DFT results

- Y6PdBr10 (P-1, No. 2), 600 K: r2SCAN+rVV10 50% thermal conductivity accumulation frequency at 100 nm grain size 24 cm-1, 90% thermal conductivity accumulation frequency at 100 nm grain size 117 cm-1
- Sr2AgCuO4 (P4/mmm, No. 123), holes: HSE06 with spin–orbit coupling peak τ-scaled power factor σS²/τ at 300 K 3.5 ×10¹⁰ W/(m K² s), peak τ-scaled power factor σS²/τ at 600 K 14 ×10¹⁰ W/(m K² s), peak τ-scaled power factor σS²/τ at 900 K 27 ×10¹⁰ W/(m K² s)
- CsLiCrO4 (P2_1/c, No. 14): r²SCAN maximum phonon frequency 1009 cm-1, highest long-wavelength LO phonon frequency ωLO 1009 cm-1, average phonon frequency 371 cm-1, Debye temperature ΘD based on the mean phonon frequency ⟨ω⟩ 712 K, largest gap in the phonon spectrum 403 cm-1, ZPE 69.0 meV atom⁻¹
- Cu2CdGeTe4 (I-42m): r2SCAN with spin–orbit coupling (remark: The undoped crystal's own electrons and holes change the coefficient by 10 μV/K or more up to 10¹⁹ per cm³ at 300 K, up to 10²⁰ at 600 K and up to 10²⁰ at 900 K, and the second set's often at heavier doping and lower temperature too. Those values, of which some even have their sign reversed, hang on the gap, and on giving electrons and holes the same relaxation time. r2SCAN usually makes a gap too narrow. HSE06 gives these bands a gap of 0.48 eV) intrinsic Seebeck coefficient along the a axis at 300 K -62 uV/K, intrinsic Seebeck coefficient along the a axis at 600 K -56 uV/K, intrinsic Seebeck coefficient along the a axis at 900 K -42 uV/K, c-axis Seebeck coefficient αc (undoped, T = 300 K) -19 uV/K, c-axis Seebeck coefficient αc (undoped, T = 600 K) -11 uV/K, c-axis Seebeck coefficient αc (undoped, T = 900 K) 9 uV/K